Computed values

When Mn at an interstitial site (Mnᵢ) in 4H-SiC (4H structure, charge state +1, defect density 1e20 cm^-3, orientationally averaged, electron-phonon scattering not included) is calculated with r2SCAN + T-matrix and Boltzmann transport (remark: this method missed its lab check on dopants that give free carriers; the defect's scattering is probably a little low), the k_L (T = 300 K, boundary scattering length 20 nm) is 24.3 W m-1 K-1, the k_L (T = 300 K, boundary scattering length 100 nm) is 52.6 W m-1 K-1 and the k_L (T = 300 K, boundary scattering length 1000 nm) is 105 W m-1 K-1.

When Si₂H₆ adsorbed on the bare (111) facet of Pt (coverage 0.94 per nm², reacted: split into 2 × SiH (on Pt) and 4 × H (on Pt), 4 Si-H and 1 Si-Si bonds opened) is calculated with r2SCAN+rVV10, the nonlocal correlation contribution to the adsorption energy (dispersion) is -0.54 eV.

We ran r2SCAN+rVV10 on an unsupported (001) nanosheet comprising 6 cationic layers of m-ZrO₂ (P21/c) (1×2 in-plane supercell, unpassivated) (remark: not checked against measurements) and found that its mean cation–anion bond length in cation layer 1 (numbered from the surface, average of the two faces) is 2.054 Å, its mean cation–anion bond length in cation layer 2 (numbered from the surface, average of the two faces) is 2.139 Å and its mean cation–anion bond length in cation layer 3 (numbered from the surface, average of the two faces) is 2.142 Å.

When the (100) 180° domain wall in orthorhombic Pca21 Hf₀.₅Zr₀.₅O₂ (with the tetragonal pattern reversed and the polar layers in register, cations ordered in planes that alternate along c, at -2% biaxial strain across the polar axis) is calculated with PBEsol (remark: not checked against measurements), the change in polarization across the wall, with oxygen crossing the cation plane is 131.6 μC/cm².

We ran r2SCAN molecular dynamics on a recoiling N atom in AlN [P63mc] (wurtzite structure, bonded to 4 Al, 192-atom cell at 0 K, kicked about 3° off the line of one of its bonds, away from that neighbour, 68° from pointing at a bonded neighbour, 106° from the c axis, on a line that passes 1.4 Å from the N atom 4.1 Å ahead, one trajectory after a recoil of 22.6 eV) and found that its distance of the primary knock-on atom (PKA) from its initial position at 26.63 fs is 3.30 Å, its distance of the primary knock-on atom (PKA) from its initial position at 38.9 fs is 4.20 Å, its distance of the primary knock-on atom (PKA) from its initial position at 58.54 fs is 4.65 Å, its distance of the primary knock-on atom (PKA) from its initial position at 89.65 fs is 4.96 Å, its distance of the primary knock-on atom (PKA) from its initial position at 129.98 fs is 4.62 Å and its distance of the primary knock-on atom (PKA) from its initial position at 195.15 fs is 4.81 Å.

When a N substitutional on S (N_S) in rhombohedral MoS₂ (at the 3a Wyckoff position with 3 Mo nearest neighbours, average distance 2.40 Å) is calculated with HSE06 (remark: may be too deep; not checked against measurements), the acceptor ionization energy (0/-1) is 0.31 eV and the (0/-1) thermodynamic transition level below the conduction band edge is 1.02 eV.

When TiSi [#62] (Si excess of 0.2 at.%) is calculated with r2SCAN + dilute-defect thermodynamics (remark: this method missed its lab check on diffusion in compounds; a lower path may exist), the Q_eff ∥ b (300 °C, Si antisite-vacancy pair, formation + migration) is 2.63 eV.

When gas-phase NCO⁺ formation via e⁻ + NbF₄(NCO) → NbF₄ + NCO⁺ + 2e⁻ is calculated with r2SCAN-D4//ωB97X-D3(BJ) (remark: not checked against measurements), the thermochemical threshold E_th(0 K) is 15.71 eV.

We ran r2SCAN+rVV10 on t-Hf₀.₅Zr₀.₅O₂ (space group P42/nmc) co-doped with 12.5% Y and 6.25% Ce on cation sites plus 3.12% compensating V_O per O site (stress-free, Hf₁₃Zr₁₃Y₄Ce₂O₆₂ SQS supercell, one configuration) (remark: the tetragonal cell is distorted, and is tetragonal only on average; nearer to cubic than to tetragonal) and found that its min(a_pc, b_pc, c_pc) is 5.134 Å, its intermediate pseudocubic lattice constant is 5.146 Å and its max(a_pc, b_pc, c_pc) is 5.152 Å.

When the embedded four-layer slab with cubic stacking on (0001) in BN [#186] (both boundaries taken together) is calculated with LDA on r2SCAN geometries, the fault-induced potential step ΔV (electron potential energy), crossing towards the cation face is -0.158 eV.

When the removal of one surface atom as SiBr4(g) on Si(110), with one H on each top Si atom, after replacing 7.2 H per nm² by Br (1.25 nm² cell) is calculated with r2SCAN+rVV10 (remark: not checked against measurements; a rebuilt layer, which a real surface needn't reach; an upper bound), the energy required for removal at the least strongly held site found, any ligands being taken from the surface is 5.27 eV.

When an O atom (bonded to 2 In and 1 Ga; 3.84 Å from the defect) at interstitial H (charge -1; as a hydroxyl; nearest metals Ga at 2.4 Å, Zn at 2.4 Å, Ga at 2.6 Å, In at 2.8 Å and Zn at 2.9 Å) in amorphous InGaZnO_x (In/Ga/Zn molar ratio 2/2/1) is calculated with HSE06 on r2SCAN geometries (remark: such values missed their lab check; a learned potential made the glass; it may ionize in a larger cell; metals trap two of the electrons, and in HSE06 such forms are almost never as stable as charge +1), the NQCC C_Q for ¹⁷O is 5.56 MHz.

When an O atom (bonded to 2 In, 1 Ga and 1 Zn; 3.99 Å from the defect) at an O vacancy holding one H (charge +1; as H on metal; the missing O was bonded to 1 In and 3 Zn; nearest metals Zn at 1.9 Å, Zn at 1.9 Å, Zn at 1.9 Å, In at 2.4 Å and Zn at 3.4 Å) in amorphous InGaZnO_x (In/Ga/Zn molar ratio 1/1/4) is calculated with LAK on r2SCAN geometries (remark: such values missed their lab check; a learned potential made the glass), the NQCC C_Q for ¹⁷O is 1.70 MHz.

We ran rev-vdW-DF2 on a single iron adatom on bare TiN(111) ending in Ti (remark: the same calculation in r2SCAN+rVV10 missed its lab check on barriers; the program warned about an electronic state; functionals disagree on its spin) and found that its minimum activation energy for surface diffusion by hopping is 0.153 eV.

We ran LAK on inverse perovskite Sc₃InN (relaxed using the r2SCAN functional) and found that its specific Sharvin conductance, (001) plane is 0.403 ×10¹⁵ S/m², its specific Sharvin conductance, (110) plane is 0.377 ×10¹⁵ S/m² and its specific Sharvin conductance, (111) plane is 0.376 ×10¹⁵ S/m².

We ran r2SCAN+rVV10 on the reaction Ru(EtCp)(dmpd) → C14H19Ru* + H* (by C-H scission; Ru(EtCp)(dmpd) = (2,4-dimethylpentadienyl)(ethylcyclopentadienyl)ruthenium) on clean Ru(0001) (1.01 nm² surface unit cell) and found that its Bader charge on the reacting Ru atom in the transition state is 0.05 e, its Bader charge on the reacting C atom in the transition state is -0.11 e and its Bader charge on the reacting H atom in the transition state is -0.01 e.

When CH₃Br adsorbed on Al₃Sc(111) exposing both Al and Sc atoms is calculated with r2SCAN+rVV10//rev-vdW-DF2 (remark: the same calculation in rev-vdW-DF2 missed its lab check on binding energies), the harmonic free energy of adsorption at 10 Pa and 200 °C is 0.41 eV, the harmonic free energy of adsorption at 10 Pa and 300 °C is 0.62 eV and the harmonic free energy of adsorption at 10 Pa and 400 °C is 0.83 eV.

We ran rev-vdW-DF2 on Cu_6/hydroxylated α-Al₂O₃(0001) with 15.3 μ-OH per nm² (most favorable adsorption geometry found, cluster unreacted with the surface) (remark: the same calculation in r2SCAN+rVV10 missed its lab check) and found that its cluster binding energy per atom vs. separated adatoms on the surface (positive = bound) is 1.39 eV, its binding energy of one atom to the rest of the adsorbed cluster, relative to an isolated adatom (positive if bound) is 2.32 eV, its E_f/atom, referenced to the bulk metal is 1.36 eV, its E_b/n relative to isolated gas-phase atoms (positive = bound) is 2.23 eV, its energy cost of dividing into two surface-bound clusters with 4 and 2 atoms is 1.80 eV and its energy cost of dividing into two surface-bound clusters with 3 and 3 atoms is 2.80 eV.

We ran LDA on r2SCAN+rVV10 geometries on an Mg_Al + V_N complex at the (101̄0)-plane 180° domain wall in wurtzite AlN (IDB* zigzag boundary, defect charge q = +2, at (0.333, 0.667, 0) and (0.333, 0.667, -0.5) in units of the non-polar parent's lattice vectors, sheet density of one defect per 93 Å², wall translated with a flat profile) (remark: not checked against measurements) and found that its domain-wall motion barrier without the defect, for the same wall area is 2.976 eV.

When a freestanding 0.21-nm-thick (001)-oriented thin film of TiSi₂ [#70] (1 monolayer, setting with a shortest and c longest) is calculated with PBEsol on rescaled r2SCAN geometries (remark: this method missed its lab check on elements' work functions), the Φ is 4.11 eV.

We ran PBEsol on tetragonal (P42/nmc) ZrO2 with Ce on 6.25% of the cation sites (clamped to the polar phase's (111) plane at -2% biaxial strain, in its own lowest orientation, one quasi-random Zr30Ce2O64 cell) (remark: the same calculation in r2SCAN+rVV10 missed its lab check) and found that its energy difference from the polar Pca2_1 film, E − E_film(Pca2_1) is -2.6 meV per formula unit.

We ran B3LYP-D4/C-PCM with no outer waters on the [SbF₂(OH)(H₂O)₂] species in an aqueous medium (distorted tetragonal pyramidal, singlet) and found that its O-H bond distance (most positive H) is 0.971 Å, its vibrational zero-point energy is 164.3 kJ mol⁻¹ and its coordination number of Sb is 5.

When the formation of the loosely bound complex SnH(OH₂)⁻ and a free H atom by DEA to SnH₂(OH₂) in the gas phase is calculated with ωB97M-V//ωB97X-D3(BJ) (remark: not checked against measurements), the thermochemical threshold E_th(0 K) is 1.63 eV.

When wurtzite AlN with Mg on 16.7% of the cation sites and Hf on 16.7% of the cation sites ((0001) film at -2% biaxial strain, one quasi-random Al32Mg8Hf8N48 cell) is calculated with HSE06 on r2SCAN+rVV10 geometries (remark: this method missed its lab check), the theoretical band gap (counting any defect levels) is 3.38 eV.

We ran HSE06-D3(BJ)//r2SCAN+rVV10 on the ligand transfer F* + AlCl(CH3)2 → Cl* + AlF(CH3)2, which hands Cl to a top Al atom (originally bonded to 6 F) on sixfold-coordinated site on the α-AlF₃ (011̄2) surface (surface unit cell of 1.92 nm²) (remark: r2SCAN+rVV10 missed its lab check on barriers; a higher saddle may lie on the way; a lower path may exist) and found that its activation energy from the adsorbed state is 1.32 eV, its transition-state energy relative to the separated reactants is -0.83 eV, its reverse barrier height referenced to the adsorbed products is 1.78 eV and its effective barrier including desorption, defined as the largest rise from any state to a later state is 2.71 eV.

We ran r2SCAN-D4//PBE0-D3(BJ) on the gas-phase reaction BiH2Me → BiH2 + Me (remark: not checked against measurements) and found that its bond dissociation enthalpy at 298 K is 185.7 kJ mol⁻¹.

When O_i in a-In-Zn-O (In:Zn = 1:3) (at a site where it rests at charge 0 as a peroxide ion, with O bonded to Zn at 2.08 Å, In at 2.27 Å, and O bonded to Zn at 2.02 Å, Zn at 2.02 Å, Zn at 2.05 Å, Fermi level at the conduction band minimum, against ½O2) is calculated with DD-PBE0 (remark: a learned potential made the glass; not checked against measurements, and a related check on crystals missed; a single hole may be bound too weakly; one site in one model; includes a lasting rearrangement of the glass), the defect formation energy E^f[X^q] for q = -1 is 0.61 eV.

We ran PBEsol on r2SCAN geometries on vacancy-mediated Hf diffusion in Ir [#225] (on the Ir sublattice, in a pair with one Ir vacancy) (remark: not checked against measurements) and found that its 3D migration barrier is 2.67 eV, its energy of the highest solute–vacancy exchange transition state above the lowest-energy solute–vacancy pair is 1.70 eV and its solute–vacancy binding energy (positive = attractive) is -0.02 eV.

When a single interstitial Co atom in a-Si₂N₂O (defect charge +1, energetically preferred site of each cell, arithmetic mean over cells) is calculated with r2SCAN (remark: a learned potential made the glass; the guest binds to a flaw of the glass in some cells), the Bader charge of Co is 0.72 e and the total spin moment M_tot is 2 Bohr magnetons.

When aqueous [Bi(CH3N5)(OH)(H2O)5]²⁺ (distorted pentagonal bipyramidal, singlet, ligand bound by 1 ring N, protonated at ring N; ligand, in any protonation state: 5-aminotetrazolate) is calculated with B3LYP-D4/C-PCM with no outer waters, the O-H bond distance (most positive H) is 0.973 Å, the vibrational zero-point energy is 521.6 kJ mol⁻¹ and the coordination number of Bi is 7.

We ran transition-state theory on r2SCAN+rVV10 on the reaction Mo(NtBu)2(NMe2)2 → Mo(NtBu)(NMe2)2* + NtBu* (Mo(NtBu)2(NMe2)2 = bis(tert-butylimido)bis(dimethylamido)molybdenum) at a full inhibitor layer of acetylacetone (enol) (bound by Hacac → C5H7O2* + ½ H2; 2.7 per nm²) on clean W(110) (1.48 nm² surface unit cell, gas-phase pressure of 10 Pa) (remark: not checked against measurements; from a constrained structure, not a true saddle; with estimated vibrations) and found that its log10(ν / s⁻¹) of the reaction out of the adsorbed state at 250 °C is 9.2 and its decadic logarithm of the rate coefficient in s⁻¹ for reaction out of the adsorbed state at 250 °C is -72.5.

We ran rev-vdW-DF2//r2SCAN+rVV10 on the reaction Mg(C5H5)2(g) + H* → MgC5H5* + C5H6(g) (exchange with a surface group; the molecule's C atom bonds to the surface group's H atom, and the rest of the molecule stays on the surface) at a surface N atom on H/Al₀.₂₅Ga₀.₇₅N(0001̄) (75% H coverage of the top-layer atoms, lateral cell area 1.04 nm²) (remark: not checked against measurements; crowded by its periodic images; one random arrangement of the alloy) and found that its E_a from an intermediate is 1.30 eV, its transition-state energy relative to the separated reactants is 0.39 eV and its reverse activation barrier with an intermediate as starting state is 0.61 eV.